Q: What does r2SCAN+rVV10 and r2SCAN give for 3R-MoSe2 (space group R3m, #160)?
A: The average longitudinal optical (LO) phonon energy is 37 meV.